Within r²SCAN, Ba$_{4}$Ru$_{2}$WO$_{12}$ (space group R3m) is found to have a linear pressure coefficient of E$_{g}$ of -20.5 meV/GPa, a calculated band-gap deformation potential dE_g/d ln V of 2.31 eV, a calculated V(∂E$_{g}$^dir/∂V) of 2.31 eV, a d(log moment)/d(log volume) of 0.43 and a B of 113 GPa.
Within r2SCAN+rVV10, Bi$_{2}$Sn$_{3}$S$_{6}$ (space group C2/m) is found to have a linear pressure coefficient of E$_{g}$ of -68.8 meV/GPa, a calculated band-gap deformation potential dE_g/d ln V of 2.51 eV, a calculated V(∂E$_{g}$^dir/∂V) of 2.51 eV and a B of 36.5 GPa.
Zn(IO$_{3}$)(OH) (space group Cc) was studied in r2SCAN+rVV10, where its linear pressure coefficient of E$_{g}$ equals -31.6 meV/GPa, its calculated band-gap deformation potential dE_g/d ln V equals 0.98 eV, its calculated V(∂E$_{g}$^dir/∂V) equals 1.45 eV and its B equals 31.0 GPa.
Within r²SCAN, Y(SeO$_{3}$)F (space group P2$_{1}$/c) is found to have a linear pressure coefficient of E$_{g}$ of -3.8 meV/GPa, a calculated band-gap deformation potential dE_g/d ln V of 0.25 eV, a calculated V(∂E$_{g}$^dir/∂V) of 0.36 eV and a B of 66.3 GPa.
Cs4FeO3 (space group P-1) was studied in r2SCAN+U+rVV10, where its linear pressure coefficient of E$_{g}$ equals 164 meV/GPa, its calculated band-gap deformation potential dE_g/d ln V equals -4.81 eV, its calculated V(∂E$_{g}$^dir/∂V) equals -4.81 eV, its d(log moment)/d(log volume) equals 0.11 and its B equals 29.3 GPa.
CeO8PbV2 (space group I-4m2) was studied in r²SCAN, where its linear pressure coefficient of E$_{g}$ equals -7.3 meV/GPa, its calculated band-gap deformation potential dE_g/d ln V equals 0.79 eV, its calculated V(∂E$_{g}$^dir/∂V) equals 0.90 eV and its B equals 108 GPa.
Within r2SCAN+U, CuFeF$_{5}$ (space group P$\bar{1}$) is found to have a linear pressure coefficient of E$_{g}$ of 4.9 meV/GPa, a calculated band-gap deformation potential dE_g/d ln V of -0.16 eV, a calculated V(∂E$_{g}$^dir/∂V) of -0.31 eV, a d(log moment)/d(log volume) of -0.01 and a B of 32.8 GPa.
Within r²SCAN, RbSbO2 (space group C2/c) is found to have a linear pressure coefficient of E$_{g}$ of -72.4 meV/GPa, a calculated band-gap deformation potential dE_g/d ln V of 1.51 eV, a calculated V(∂E$_{g}$^dir/∂V) of 1.67 eV and a B of 20.9 GPa.